Calculated properties

Formula, Symmetry, Functional, Result, observed
IrP2, P21/c, r²SCAN, energy separation ΔE to the next valence band 0.00 eV, -
Pb2(AsF6)(HF2)F2, P-1, r2SCAN+rVV10, valence-band density-of-states effective mass 3.1 m_e; VB effective density of states at 300 K 1.4e+20 cm^-3; energy separation ΔE to the next valence band 0.26 eV, -
Rb2Pt3Te4, Fmmm, HSE06, computed bandgap energy 1.39 eV, -
CuScTeO6, P42nm, r²SCAN, per-atom electron population of the occupied Cu(3d) states 8.9; occupied Cu 3d band center relative to the valence band maximum -3.74 eV; per-atom electron population of the occupied Sc(3d) states 1.1; occupied Sc 3d band center relative to the valence band maximum -3.16 eV; per-atom electron population of the occupied Te(5s) states 0.7; occupied Te 5s band center relative to the valence band maximum -9.78 eV, -
intermetallic Ti3NbGa2, P4/mmm, r²SCAN, L* 80; CIELAB a* -1; CIELAB b* 6; chroma C* 6, -
SrCaMnGaO5, C2, r2SCAN+U, electron effective mass m* 0.62 m_e, -
thallium chromium oxide (TlCrO3), Pnma, r2SCAN+U, average spin moment m_s per Cr site including the moments it induces 3 μB, -
intermetallic YNb2Co2, I4/mmm, r²SCAN, shortest Co–Co distance 2.40 Å; shortest Nb–Co distance 2.47 Å; shortest Y–Nb distance 3.24 Å, -
cerium gold silicide (CeAu4Si2), Cmmm, r²SCAN, ΔH_f -0.50 eV/atom, -
sodium silver ruthenium bromide (NaAg2RuBr8), P2/m, HSE06, computed bandgap energy 0.00 eV, -
molybdenum nickel silicide (Mo2Ni3Si), Amm2, r²SCAN, ΔH_f -0.26 eV/atom, -
intermetallic FeRh2Pt, I-4m2, r²SCAN, "abs. cross section per particle volume (small sphere in water, 400–700 nm) 8.1 μm²/μm³; abs. cross section per particle volume (small sphere in water, 700–1350 nm) 2.5 μm²/μm³", -
intermetallic La12MgFe6, Im-3, r²SCAN, electron population outside the atomic regions per formula unit 0.41, -
lithium indium diselenide, Pna21, r2SCAN+rVV10, energy above the convex hull 0.0 meV per atom; cohesive energy of the solid 3.44 eV/atom; volumetric mass density 4.48 g/cm³, density = 4.47 g/cm³ (orthorhombic)
intermetallic Hf2Ru3Ir3, Pmmm, r²SCAN, unscreened Drude ħω_p 6.07 eV; lowest bare plasma energy over all polarisations 5.62 eV; lowest plasmon frequency 13.73 eV; LSPR quality factor −ε′/ε″ (λ = 633 nm) 0.46; solar absorptance at zero transmittance 31 %; visible light transmission (VLT) through a 10 nm film 21 %, -
intermetallic TaVFe, Imma, r²SCAN, magnetisation μ_0M 0.42 T; spin polarization of the density of states at the Fermi level 34 %, -
Nb8C2N, C2/m, r²SCAN, electric field gradient V_zz at C 1.34 ×10²¹ V/m²; η_Q(C) 0.87; electric field gradient V_zz at N -1.64 ×10²¹ V/m²; η_Q(N) 0.38; unsigned quadrupole coupling constant (QCC) of N 0.811 MHz; maximum nitrogen nuclear quadrupole resonance (NQR) frequency 0.685 MHz, -
CuPdSbSe3, P212121, r²SCAN, mean Cu Bader volume 14.7 Å3; mean Pd Bader volume 19.8 Å3; mean Sb Bader volume 25.6 Å3; mean Se Bader volume 25.8 Å3, -
Li5NCl2, R-3m, r2SCAN+SOC, r²SCAN energy gap with spin-orbit interaction 2.55 eV, -
strontium nickel scandium oxide (Sr3NiScO6), C2/c, HSE06, computed bandgap energy 2.24 eV, -
intermetallic ScTa4Ru5, P4/mmm, r²SCAN, magnetisation μ_0M 0.10 T; spin polarization of the density of states at the Fermi level 59 %, -
intermetallic Co2AuZn3, Cmmm, r²SCAN, mean atomic volume 13.4 Å³ per atom, -
intermetallic Ti4Nb3Sn, P4/mmm, r²SCAN, Fermi-level density of states g(E_F) in the presence of SOC 0.78 per eV per atom, -
ScMgAu6, C2/m, r²SCAN, R at λ = 450 nm 53 %; R at λ = 550 nm 60 %; R at λ = 633 nm 63 %; R at λ = 650 nm 63 %, -